Calculated properties

compound  space group  theory  remark  result
cubic Si(111) on top of anosovite-type Ta3N5(001)  -  r²SCAN+rVV10 with HSE06 band edges  -  valence offset (film less substrate) 1.14 eV; conduction offset (film less substrate) 0.0161 eV
film of hexagonal MoC(11-20) on rhombohedral MgPSe3(0001)  -  r²SCAN+rVV10  this method failed a lab check: work of separation  work of separation 1.31 J/m²
P6/mmm ScB2(10-11) on P-3m1 PtSe2(0001)  -  r²SCAN+rVV10  -  work of separation 1.24 J/m²; shortest distance across 2.06 Å; contact potential -1.13 eV
film of cubic BaSe(100) on hexagonal MoTe2(0001)  -  r²SCAN+rVV10  -  work of separation 0.340 J/m²; shortest distance across 3.68 Å; interface dipole -0.493 eV
P-31m Ta2N(0001) on Pm-3m MgAu(111)  -  r²SCAN+rVV10  -  work of separation 3.24 J/m²; shortest distance across 2.61 Å; contact potential 0.520 eV
In/AlSb(001) metal-semiconductor junction  -  r²SCAN with HSE06 band edges  this method failed a lab check: a barrier's change between two contacts on one III–V crystal; this method failed a lab check: a barrier's change between two nitrides or other such compounds on Si or Ge  electron barrier 1.14 eV; hole barrier 0.432 eV
face-centered cubic Ag(111) contact to tetragonal Sr4As2O(001)  -  r²SCAN+rVV10 with HSE06 band edges  this method failed a lab check: a barrier's change between two metals on one substrate  electron barrier 0.587 eV; hole barrier 1.16 eV
WS2/WSTe bilayer  -  r²SCAN+rVV10  -  binding energy 18.5 meV/Å²; spacing 3.69 Å; interface dipole 0.105 eV
film of monoclinic Nb2O5(100) on orthorhombic InSbS3(001)  -  r²SCAN+rVV10  -  work of separation 0.437 J/m²; shortest distance across 2.26 Å; interface dipole 0.222 eV
CKNO  Ima2, #46  r²SCAN  -  volume 16 Å³ per atom
film of ζ-Fe2N-type W2C(101) on trigonal Ge2Sb2Te5(0001)  -  r²SCAN+rVV10  this method failed a lab check: work of separation  work of separation 2.33 J/m²
orthorhombic Au2O3(110) on top of tetragonal LaCuOS(001)  -  r²SCAN+rVV10 with HSE06 band edges  -  valence offset (film less substrate) -0.556 eV; conduction offset (film less substrate) -0.912 eV
Zr2Ni2Si3  C2/m  r²SCAN  the crystal is unstable  energy given off on taking up solid Cu 1.68 eV per Cu atom
cubic KMgF3(100) on top of tetragonal KGa3(112)  -  r²SCAN+rVV10 with HSE06 band edges  -  valence offset (film less substrate) -6.65 eV; conduction offset (film less substrate) 2.63 eV
face-centered cubic Ag(100) contact to cubic KZnF3(100)  -  r²SCAN+rVV10 with HSE06 band edges  this method failed a lab check: a barrier's change between two metals on one substrate  electron barrier 2.45 eV; hole barrier 3.93 eV
F-43m ZnSe(100) on Fm-3m SrO(100), fit 2  -  r²SCAN+rVV10  -  work of separation 0.755 J/m²; shortest distance across 1.89 Å; interface dipole 1.42 eV